Calculated properties

HSEsol run on m-HfO2, pair made of a Sc dopant on a Hf site and a Ta dopant on a Hf site, in its lowest form at each charge (remark: the supercell may bias an open shell's anisotropy; not checked against measurements) finished: slope of the formation energy with tensile biaxial strain in the (001) plane (charge -1, Fermi level at the valence band top) = 21 meV/%, slope of the formation energy with tensile strain under uniaxial stress along [100] (charge -1, Fermi level at the valence band top) = -49 meV/%
HSE06 run on β-Ga2O3 in No. 12, Cd dopant on a Ga site, in its lowest form at each charge (remark: the supercell may bias an open shell's anisotropy; not checked against measurements) finished: slope of the formation energy with tensile biaxial strain in the (001) plane (charge 0) = -167 meV/%, slope of the formation energy with tensile strain under uniaxial stress along [100] (charge 0) = -40 meV/%
r²SCAN run on α-Al2O3 in No. 167, pair made of a Cl dopant on an O site and an Y dopant on an Al site, in its lowest form at each charge (remark: the supercell may bias an open shell's anisotropy; not checked against measurements) finished: slope of the formation energy with tensile biaxial strain in the (001) plane (charge +2, Fermi level at the valence band top) = -555 meV/%, slope of the formation energy with tensile strain under uniaxial stress along [100] (charge +2, Fermi level at the valence band top, minimum over orientations) = -219 meV/%, slope of the formation energy with tensile strain under uniaxial stress along [100] (charge +2, Fermi level at the valence band top, maximum over orientations) = -152 meV/%